r2SCAN+rVV10 with HSE06 band edges run on alpha-GeTe, Ru incorporated on the Ge sublattice (remark: a further charge may be stable; this method missed its lab check) finished: highest stable charge = 0.00 e
r2SCAN with HSE06 band edges run on FeSi-type RuSi (P213), F on Si's site (remark: this method missed its lab check) finished: highest stable charge = 1 e, lowest stable charge = -1 e
DD-RSH-CAM run on 3C-SiC, interstitial Ta atom (remark: a lower state may be missing; this method missed its lab check) finished: highest stable charge = 5 e, lowest stable charge = 0.00 e
r2SCAN with HSE06 band edges run on ZrO2 (Pca21), La incorporated on the Zr sublattice (remark: this method missed its lab check) finished: highest stable charge = 1 e, lowest stable charge = -1 e
r2SCAN+rVV10 with HSE06 band edges run on wurtzite CdS (P63mc), P on S's site (remark: a further charge may be stable; this method missed its lab check) finished: highest stable charge = 3 e, lowest stable charge = -1 e
HSE run on InAl7N8 (Cm), Hf on Al's site, an ordered alloy, on the 4b site with 4 N neighbours at a mean 1.89 Å (remark: a lower state may be missing; a further charge may be stable; this method missed its lab check) finished: highest stable charge = 1 e, lowest stable charge = 0.00 e
r2SCAN with HSE06 band edges run on cubic BN, C incorporated on the B sublattice (remark: this method missed its lab check) finished: highest stable charge = 1 e, lowest stable charge = -1 e
HSE run on ordered Hf0.5Zr0.5O2 (P-1), Cu incorporated on the Hf sublattice, ordered alloy (remark: the carriers may be the host's own; a charge may not be stable; a further charge may be stable; this method missed its lab check) finished: highest stable charge = 3 e
DD-RSH-CAM run on ZnTe (F-43m), interstitial O (remark: a further charge may be stable; a lower state may be missing; this method missed its lab check) finished: highest stable charge = 0.00 e, lowest stable charge = -2 e
HSE run on ordered Sc0.125Al0.875N (Cm), O incorporated on the N sublattice, ordered alloy structure, 2a position with a local environment of 3 Al and 1 Sc, site–neighbour distances averaging 1.92 Å (remark: a lower state may be missing; a further charge may be stable; this method missed its lab check) finished: highest stable charge = 1 e, lowest stable charge = -1 e
HSE run on alpha-quartz SiO2, Ce incorporated on the Si sublattice (remark: the carriers may be the host's own; a charge may not be stable; a further charge may be stable; not checked against measurements) finished: highest stable charge = 2 e
dielectric-dependent range-separated hybrid r2SCAN run on N substituting for S in an isolated 2H-WS2 monolayer biaxially stretched by 2% finished: highest stable charge = 1 e, lowest stable charge = -1 e